We ran r2SCAN ΔSCF on r2SCAN+rVV10 geometries on a surface Ta atom (bonded to 3 N, and to O of the adsorbate; 0.1 Å above the adsorbate-free surface's top heavy atom) beside adsorbed atomic O on clean (100) facet of the cubic polymorph of TaN (distorted structure) (adsorbed at a surface density of 0.65 × 10¹⁴ per cm²) (remark: its lab check passed, but had no case like this; the thin slab distorts; the surface is metastable, as it has a lower form; a lower magnetic state wasn't used; the slab is probably too thin, so it may be 0.4 eV off; a bond of the surface opens) and found that its E_B(Ta 4f7/2) − E_B(substrate Ta 4f7/2) is 0.24 eV, its Ta 4f7/2 XPS shift due to initial-state effects, measured from the substrate's own peak is -0.14 eV and its final-state contribution to the Ta 4f7/2 core-level shift relative to the substrate peak is 0.38 eV.
When a Ta atom (in C8H24N4Ta; bonded to 4 N, and to Ge of the surface) of reacted Ta(NMe2)5 (split into C8H24N4Ta (on Ge) and C2H6N (on Ge)) on adsorbate-free Ge(100) with buckled Ge-Ge dimers in a p(2×2) arrangement (adsorbed at a surface density of 0.78 × 10¹⁴ per cm²) is calculated with r2SCAN ΔSCF on r2SCAN+rVV10 geometries (remark: not checked against measurements; other products may be lower; less sure, as electrons probably drifted into a level that the hole pulls down; less sure for a transition metal in a compound), the Ta 4f7/2 core-level shift vs. Ta bonded to 5 N in gas-phase pentakis(dimethylamido)tantalum is 0.02 eV and the final-state (screening) part of the Ta 4f7/2 shift (relative to Ta bonded to 5 N in gaseous Ta(NMe2)5) is -1.63 eV.
When a Ta atom (in C10H31N5Ta; bonded to 5 N, and to O of the surface) of reacted Ta(NMe2)5 (turned into C10H31N5Ta (with H from the slab, on O)) on hydroxyl-covered anatase TiO₂(001) with a terminal OH density of 4.7 × 10¹⁴ cm⁻² (adsorbed at a surface density of 0.78 × 10¹⁴ per cm²) is calculated with HSE06 ΔSCF on r2SCAN+rVV10 geometries (remark: not checked against measurements; the real surface's full reconstruction is left out; other products may be lower; less sure for a transition metal in a compound), the Ta 4f7/2 core-level shift vs. Ta bonded to 5 N in gas-phase pentakis(dimethylamido)tantalum is 0.49 eV.
We ran HSE06 ΔSCF on r2SCAN+rVV10 geometries on a Ta atom (bonded to 5 Cl, and to O of the surface) of intact adsorbed TaCl5 on hydroxyl-covered monoclinic ZrO₂(1̄11) with a bridging OH density of 4.5 × 10¹⁴ cm⁻² (adsorbed at a surface density of 0.75 × 10¹⁴ per cm²) (remark: not checked against measurements; a bond of the surface opens; less sure for a transition metal in a compound) and found that its Ta 4f7/2 CLS relative to Ta coordinated to 5 Cl in an isolated TaCl₅ molecule is -2.52 eV.
When a Ta atom (in Cl4Ta; bonded to 4 Cl, and to 4 Cu of the surface) of the adsorbed product of the step TaCl5 → TaCl4* + Cl* on clean (111) surface of copper (adsorbed at a surface density of 1.14 × 10¹⁴ per cm²) is calculated with PBEsol ΔSCF on r2SCAN+rVV10 geometries (remark: not checked against measurements; the product may have lower forms; less sure for a transition metal in a compound), the Ta 4f7/2 BE shift from Ta with 5 bonded Cl neighbors in TaCl₅ vapor (WF of the adsorbate-free surface added) is -4.21 eV.
We ran PBEsol ΔSCF on r2SCAN+rVV10 geometries on a Ta atom (in C12H29N3Ta; bonded to 3 N, and to 2 O of the surface) of the adsorbed product of the step O-H* + Ta(NtBu)(NEt2)3 → O-Ta(NtBu)(NEt2)2* + HNEt2 on amorphous InGaZnO₄ with a surface OH density of 6.9 nm⁻² (adsorbed at a surface density of 0.86 × 10¹⁴ per cm²) (remark: not checked against measurements; one small patch, and a learned potential made the glass; the surface is metastable, as it has a lower form; the product may have lower forms; less sure for a transition metal in a compound) and found that its core-level Ta 4f7/2 binding-energy shift (relative to Ta bonded to 4 N in gaseous Ta(NtBu)(NEt2)3) is 0.05 eV.
We ran r2SCAN ΔSCF on r2SCAN+rVV10 geometries on a Ta atom (in Cl4Ta; bonded to 4 Cl, and to 2 Co of the surface) of the adsorbed product of the step TaCl5 → TaCl4* + Cl* on clean (0001) surface of cobalt (adsorbed at a surface density of 1.19 × 10¹⁴ per cm²) (remark: not checked against measurements; the product may have lower forms; about the mean of a spin-split line; less sure for a transition metal in a compound) and found that its Ta 4f7/2 BE shift from Ta with 5 bonded Cl neighbors in TaCl₅ vapor (WF of the adsorbate-free surface added) is -4.84 eV, its Ta 4f7/2 binding-energy shift excluding final-state relaxation, with the pre-adsorption surface work function added (reference: Ta bonded to 5 Cl in gas-phase TaCl₅) is -1.48 eV and its final-state (FS) term of the Ta 4f7/2 CLS (ref. Ta bound to 5 Cl in TaCl₅ gas, adsorbate-free surface WF added) is -3.36 eV.
When a surface Ta atom (bonded to 5 O, and to O of the adsorbate; 1.9 Å below the adsorbate-free surface's top heavy atom) beside reacted acetic acid (split into C2H3O2 (on Ta) and H (on O)) on amorphous Ta2O5 with 4.7 OH per nm² (coverage 0.79 per nm²) is calculated with PBEsol ΔSCF on r2SCAN+rVV10 geometries (remark: its lab check passed, but had no case like this; one small patch, and a learned potential made the glass; the surface is metastable, as it has a lower form; other products may be lower; less sure for a transition metal in a compound), the E_B(Ta 4f7/2) − E_B(substrate Ta 4f7/2) is 0.09 eV.
We ran PBEsol ΔSCF on r2SCAN+rVV10 geometries on a Ta atom (bonded to 5 I, and to O of the surface) of intact adsorbed TaI5 on (101) surface of α-cristobalite SiO₂ with a single-silanol density of 4.9 nm⁻² (adsorbed at a surface density of 0.61 × 10¹⁴ per cm²) (remark: not checked against measurements; less sure for a transition metal in a compound) and found that its Ta 4f7/2 CLS relative to Ta coordinated to 5 I in an isolated TaI₅ molecule is -0.31 eV.